Computed values

MnRh5Zn4 (P4/mmm, no. 123) / DFT (r2SCAN) / density of states at the Fermi level: 0.54 per eV per atom
ScTaB3 (Cmcm) / DFT (r2SCAN) / ⟨q_Bader⟩(Sc): 1.57 e / ⟨q_Bader⟩(Ta): 1.15 e / ⟨q_Bader⟩(B): -0.91 e
Sr2AuSn (P4/mmm), 119Sn Mössbauer spectrum / DFT (r2SCAN) / isomer shift (IS) at the Sn site relative to CaSnO3 or SnO2: 2.25 mm/s / Mössbauer quadrupole splitting of tin: 1.87 mm/s / Sn-site V_zz: -22.6 ×10²¹ V/m² / asymmetry parameter η of the Sn EFG tensor: 0.00
Yb3Co4Ge13 (Pm-3n, no. 223) / DFT (r2SCAN) / Co-site V_zz: 2.60 ×10²¹ V/m² / asymmetry parameter η of the Co EFG tensor: 0.00 / size of the Co NMR quadrupolar coupling C_Q: 26.4 MHz / highest nuclear quadrupole resonance frequency of cobalt: 5.65 MHz